MoS2, recoiling S atom, 2H phase, CN = 3 (Mo), 150-atom supercell, T = 0 K, r2SCAN+rVV10 lattice parameters, v₀ ∥ [0.8 -1 0.2 -0.14], 60° from a bond axis, miss distance 1.4 Å to the S atom 2.8 Å ahead, single MD trajectory, 13.1 eV PKA
functional: PBEsol on r2SCAN geometries
remark: not checked against measurements
trajectory's peak potential energy above that of the defect-free crystal: 9.72 eV

Sb2Te3, recoiling Te atom, tetradymite-type (R-3m), 3-fold Sb coordination of the PKA, 140 atoms, 0 K, r2SCAN+rVV10 lattice constants, PKA direction [0.93 -1 0.07 -0.01] in four-index hexagonal notation, 36° from the nearest PKA→neighbour bond vector, passing 1.8 Å from the Sb atom 2.4 Å along its path, one run with E_PKA = 8.29 eV
functional: HSE06 on r2SCAN geometries
remark: not checked against measurements
trajectory's peak potential energy above that of the defect-free crystal: 6.06 eV

AlF3, recoiling F atom, α-AlF3, recoil atom with 2 Al neighbours, 176 atoms, 0 K, launched along [0.76 0.24 -1 0.91] at 28° to the nearest bonded neighbour, passing 0.7 Å from the F atom 5.0 Å along the track, one 46.9 eV trajectory
functional: PBEsol on r2SCAN geometries
remark: not checked against measurements
trajectory's peak potential energy above that of the defect-free crystal: 28.79 eV